Simulation summary

r2SCAN gives Ni8Al2Sn in C2/m a principal EFG component V_zz at the Al site of -0.69 ×10²¹ V/m², a (V_xx − V_yy)/V_zz at the Al site of 0.90, an absolute value of the nuclear quadrupole coupling constant of aluminum of 2.46 MHz, a highest NQR transition frequency for Al of 0.662 MHz, a principal EFG component V_zz at the Sn site of -4.91 ×10²¹ V/m² and a (V_xx − V_yy)/V_zz at the Sn site of 0.03.

r2SCAN predicts that MoFeNiPt in I-4m2 has a principal EFG component V_zz at the Ni site of -1.60 ×10²¹ V/m², a (V_xx − V_yy)/V_zz at the Ni site of 0.00, an absolute value of the nuclear quadrupole coupling constant of nickel of 6.27 MHz and a highest NQR transition frequency for Ni of 3.13 MHz.

r2SCAN+rVV10 predicts that C8H8Cl4N4Zn in Cmcm has a principal EFG component V_zz at the Zn site of -1.75 ×10²¹ V/m², a (V_xx − V_yy)/V_zz at the Zn site of 0.16, an absolute value of the nuclear quadrupole coupling constant of zinc of 5.16 MHz, a highest NQR transition frequency for Zn of 1.54 MHz, a principal EFG component V_zz at the N site of -4.68 ×10²¹ V/m² and a (V_xx − V_yy)/V_zz at the N site of 0.50.

r2SCAN gives YAlF6 in Fm-3m a principal EFG component V_zz at the Y site of 0.00 ×10²¹ V/m², a principal EFG component V_zz at the Al site of 0.00 ×10²¹ V/m², a principal EFG component V_zz at the F site of 8.18 ×10²¹ V/m² and a (V_xx − V_yy)/V_zz at the F site of 0.00.